{"compound": "(110)-stacked superlattice of MgO and BeO, both in the sodium chloride structure", "system": "period of 4 + 2 cation layers, stress-free P21 structure, a ≤ b in pseudocubic notation", "method": "DFT (LDA)", "remark": "the same calculation in PBEsol on the r2SCAN+rVV10 structure missed its lab check", "ε∞ along a": 3.12, "high-frequency dielectric constant along b": 3.06, "ε∞ (E ∥ c)": 3.10}
{"compound": "a (100) superlattice of anatase TiO2 and HfO2", "system": "1 and 1 cation planes in turn, stress-free, space group P21/m, the ideal anatase cell's axes", "method": "PBEsol on r2SCAN+rVV10 geometries", "remark": "this method missed its lab check", "ε∞ along a": 5.14, "high-frequency dielectric constant along b": 5.26, "ε∞ (E ∥ c)": 4.89}
{"compound": "anatase polymorph of TiO2 doped substitutionally with 1 Sc (for Ti) and interstitially with 1 H per 16 formula units", "system": "lowest-energy config. found, stress = 0, SG Pm, ideal anatase axes a ≤ b", "method": "DFT-PBEsol", "remark": "the same calculation in PBEsol on the r2SCAN+rVV10 structure missed its lab check", "ε∞ along a": 6.65, "high-frequency dielectric constant along b": 6.45, "ε∞ (E ∥ c)": 6.03}
{"compound": "perovskite-type CaTiO3 in which hafnium replaces 5 of the titanium atoms in 8 formula units", "system": "single SQS, zero stress, space group P1, pseudocubic axes with a ≤ b ≤ c", "method": "PBEsol on r2SCAN+rVV10 geometries", "remark": "this method missed its lab check", "ε∞ along a": 4.99, "high-frequency dielectric constant along b": 4.87, "ε∞ (E ∥ c)": 4.89}
{"compound": "perovskite modification of NdGaO3", "system": "Pnma, cell relaxed at zero pressure, pseudocubic frame with a ≤ b ≤ c", "method": "DFT (LDA)", "remark": "the same calculation in PBEsol on the r2SCAN+rVV10 structure missed its lab check", "ε∞ along a": 4.72, "high-frequency dielectric constant along b": 4.86, "ε∞ (E ∥ c)": 4.86}
{"compound": "perovskite BaTiO3", "system": "(001) film at -2% biaxial strain, space group P4mm, pseudocubic axes a ≤ b", "method": "DFT-PBEsol", "remark": "the same calculation in PBEsol on the r2SCAN+rVV10 structure missed its lab check", "ε∞ along a": 6.34, "high-frequency dielectric constant along b": 6.34, "ε∞ (E ∥ c)": 5.47}
{"compound": "anatase-type TiO2 with Si occupying 4 of the Ti sites in 8 formula units", "system": "single quasirandom supercell with P2221 symmetry at zero stress, a ≤ b along the ideal anatase axes", "method": "PBEsol on r2SCAN+rVV10 geometries", "remark": "this method missed its lab check", "ε∞ along a": 5.02, "high-frequency dielectric constant along b": 5.02, "ε∞ (E ∥ c)": 4.94}
{"compound": "rutile-structured TiO2 with Ti-site Sn substitution (1 in 8 f.u.)", "system": "(110) thin film, -2% in-plane biaxial strain, C2/m structure, parent rutile axes a ≤ b", "method": "DFT-PBEsol", "remark": "the same calculation in PBEsol on the r2SCAN+rVV10 structure missed its lab check", "ε∞ along a": 6.51, "high-frequency dielectric constant along b": 6.51, "ε∞ (E ∥ c)": 7.75}
{"compound": "perovskite (SrTiO3)_4 cell with 1 H inserted interstitially and Sc occupying 1 of the Ti positions", "system": "minimum-energy configuration among those sampled, fully optimized, P1 symmetry, a ≤ b ≤ c in pseudocubic notation", "method": "DFT (LDA)", "remark": "the same calculation in PBEsol on the r2SCAN+rVV10 structure missed its lab check", "ε∞ along a": 5.71, "high-frequency dielectric constant along b": 5.21, "ε∞ (E ∥ c)": 5.40}
{"compound": "Sr2HfO4 (Ruddlesden-Popper)", "system": "-2% biaxially strained (001) film, orthorhombic Pbca, axes as in the undistorted Ruddlesden-Popper cell, a ≤ b", "method": "DFT (LDA)", "remark": "the same calculation in PBEsol on the r2SCAN+rVV10 structure missed its lab check", "ε∞ along a": 4.12, "high-frequency dielectric constant along b": 4.12, "ε∞ (E ∥ c)": 4.11}
{"compound": "perovskite-type SrTiO3 in which zirconium replaces 2 of the titanium atoms in 8 formula units", "system": "monoclinic Cc, single special quasirandom structure at zero stress, pseudocubic axes a ≤ b ≤ c", "method": "PBEsol on r2SCAN+rVV10 geometries", "remark": "this method missed its lab check", "ε∞ along a": 5.67, "high-frequency dielectric constant along b": 5.67, "ε∞ (E ∥ c)": 5.37}
{"compound": "a (001) superlattice of rutile TiO2 and SnO2", "system": "2 and 1 cation planes in turn, stress-free, space group P21/c, the ideal rutile cell's axes a ≤ b", "method": "PBEsol on r2SCAN+rVV10 geometries", "remark": "this method missed its lab check; the rutile cell can't hold a distortion that may lower it", "ε∞ along a": 6.14, "high-frequency dielectric constant along b": 6.20, "ε∞ (E ∥ c)": 7.03}